Simulation summary

YRuIn5 in #123 by PBEsol+DMFT => largest lasting moment of a d shell in the paramagnet 0.090 μB, largest instantaneous moment of a d shell 1.446 μB, mass enhancement of the quasiparticles 1.080
Co4Ni in #71, -2% biaxial strain in the (100) plane by PBEsol+DMFT => largest lasting moment of a d shell in the paramagnet 0.724 μB, largest instantaneous moment of a d shell 1.591 μB, mass enhancement of the quasiparticles 2.051
D019 Fe3Ga, +3% biaxial strain in the (0001) plane, other dimensions held by PBEsol+DMFT => largest lasting moment of a d shell in the paramagnet 1.668 μB, largest instantaneous moment of a d shell 2.289 μB, mass enhancement of the quasiparticles 4.370
Mn2RuC6N6 in #162 by PBEsol+DMFT => largest lasting moment of a d shell in the paramagnet 4.721 μB, largest instantaneous moment of a d shell 4.752 μB
TaRuCoGa in F-43m, -2% biaxial strain in the (111) plane by PBEsol+DMFT => largest lasting moment of a d shell in the paramagnet 0.521 μB, largest instantaneous moment of a d shell 1.475 μB, mass enhancement of the quasiparticles 1.665
LaNiNb2O7F in #123 by PBEsol+DMFT => largest lasting moment of a d shell in the paramagnet 1.916 μB, largest instantaneous moment of a d shell 1.944 μB
Ca2MnI6 in #162, at 1 GPa by PBEsol+DMFT => largest lasting moment of a d shell in the paramagnet 4.870 μB, largest instantaneous moment of a d shell 4.883 μB
MoAgCl6 in #148, -1% uniaxial strain along [1-100] by PBEsol+DMFT => largest lasting moment of a d shell in the paramagnet 0.930 μB, largest instantaneous moment of a d shell 1.877 μB, mass enhancement of the quasiparticles 1.636
ZrCo5 in #216, -1.2% uniaxial strain along [111] by PBEsol+DMFT => largest lasting moment of a d shell in the paramagnet 1.405 μB, largest instantaneous moment of a d shell 1.779 μB
Y2NiGa in P4/mmm by PBEsol+DMFT => largest lasting moment of a d shell in the paramagnet 0.111 μB, largest instantaneous moment of a d shell 1.027 μB, mass enhancement of the quasiparticles 1.152
NbTiCo10 in #149, at 1.5 GPa by PBEsol+DMFT => largest lasting moment of a d shell in the paramagnet 0.559 μB, largest instantaneous moment of a d shell 1.733 μB, mass enhancement of the quasiparticles 1.742
V2FePd5 in #115 by PBEsol+DMFT => largest lasting moment of a d shell in the paramagnet 2.024 μB, largest instantaneous moment of a d shell 2.486 μB
MnB4 in #58, +0.75% uniaxial strain along [100] by PBEsol+DMFT => largest lasting moment of a d shell in the paramagnet 0.448 μB, largest instantaneous moment of a d shell 1.797 μB, mass enhancement of the quasiparticles 1.847
Ta4TiVFe2 in #123 by PBEsol+DMFT => largest lasting moment of a d shell in the paramagnet 0.362 μB, largest instantaneous moment of a d shell 1.827 μB, mass enhancement of the quasiparticles 1.365
HfTiV2Si4 in Pmmm by PBEsol+DMFT => largest lasting moment of a d shell in the paramagnet 0.351 μB, largest instantaneous moment of a d shell 1.866 μB, mass enhancement of the quasiparticles 1.257
Mg2Co5O7 in Imm2 by PBEsol+DMFT => largest lasting moment of a d shell in the paramagnet 2.827 μB, largest instantaneous moment of a d shell 2.857 μB
Ag2FeCuP2O8 in #81, +1.5% uniaxial strain along [001] by PBEsol+DMFT => largest lasting moment of a d shell in the paramagnet 3.826 μB, largest instantaneous moment of a d shell 3.851 μB
La4Ni3PtO10 in P-1 by PBEsol+DMFT => largest lasting moment of a d shell in the paramagnet 1.840 μB, largest instantaneous moment of a d shell 1.888 μB
Cs3CrO8 in #121 by PBEsol+DMFT => largest lasting moment of a d shell in the paramagnet 1.128 μB, largest instantaneous moment of a d shell 1.847 μB
LaCo2As2 in #139 by PBEsol+DMFT => largest lasting moment of a d shell in the paramagnet 0.487 μB, largest instantaneous moment of a d shell 1.433 μB, mass enhancement of the quasiparticles 1.879
SnTaNbTe6 in #8 by PBEsol+DMFT => largest lasting moment of a d shell in the paramagnet 0.121 μB, largest instantaneous moment of a d shell 1.736 μB, mass enhancement of the quasiparticles 1.023
Co2Ir3Al4 in #47, on the lattice of Co2Cu3Al4 by PBEsol+DMFT => largest lasting moment of a d shell in the paramagnet 1.457 μB, largest instantaneous moment of a d shell 1.827 μB, mass enhancement of the quasiparticles 4.407
YFeO3 in #167 by PBEsol+DMFT => largest lasting moment of a d shell in the paramagnet 4.638 μB, largest instantaneous moment of a d shell 4.670 μB
Pd8Al in I4/mmm by PBEsol+DMFT => largest lasting moment of a d shell in the paramagnet 0.075 μB, largest instantaneous moment of a d shell 0.701 μB, mass enhancement of the quasiparticles 1.146
Cs2CoSeSF in #8, +1% uniaxial strain along [11-20] by PBEsol+DMFT => largest lasting moment of a d shell in the paramagnet 0.068 μB, largest instantaneous moment of a d shell 1.338 μB
NaScRuH6 in #216 by PBEsol+DMFT => largest lasting moment of a d shell in the paramagnet 0.024 μB, largest instantaneous moment of a d shell 1.294 μB
NbAuAl in P63/mmc by PBEsol+DMFT => largest lasting moment of a d shell in the paramagnet 0.245 μB, largest instantaneous moment of a d shell 1.795 μB, mass enhancement of the quasiparticles 1.190
TaRhCoPt in #47, -1% uniaxial strain along [001] by PBEsol+DMFT => largest lasting moment of a d shell in the paramagnet 0.384 μB, largest instantaneous moment of a d shell 1.485 μB, mass enhancement of the quasiparticles 1.470
NbPdSi in #62, +2% uniaxial strain along [100], other dimensions held by PBEsol+DMFT => largest lasting moment of a d shell in the paramagnet 0.129 μB, largest instantaneous moment of a d shell 1.743 μB, mass enhancement of the quasiparticles 1.102
SrRh2O6 in #162 by PBEsol+DMFT => largest lasting moment of a d shell in the paramagnet 0.479 μB, largest instantaneous moment of a d shell 1.544 μB, mass enhancement of the quasiparticles 1.339
MnRu2Al3 in P4/mmm by PBEsol+DMFT => largest lasting moment of a d shell in the paramagnet 2.732 μB, largest instantaneous moment of a d shell 3.043 μB
Ti2CrIr2CuGa2 in #115, +1.5% uniaxial strain along [100] by PBEsol+DMFT => largest lasting moment of a d shell in the paramagnet 1.483 μB, largest instantaneous moment of a d shell 2.400 μB, mass enhancement of the quasiparticles 2.182